Task: estimate the PET-OMAD-S (machine-learned potential) result for cubic IrRhZnAl in P-43m, #215.
Answer: K_0 208 GPa

Q: What does PET-OMat-S (machine-learned potential) give for hexagonal CePt2Zn3 in P6/mmm, #191?
A: The K_0 is 105 GPa.

Q: What does MACE-MPA-0 (machine-learned potential) give for RhPd7 in Fm-3m?
A: The K_0 is 153 GPa.

Task: estimate the MACE-MPA-0 (machine-learned potential) result for orthorhombic AgAu3Bi4O8 in Imm2, #44.
Answer: K_0 50 GPa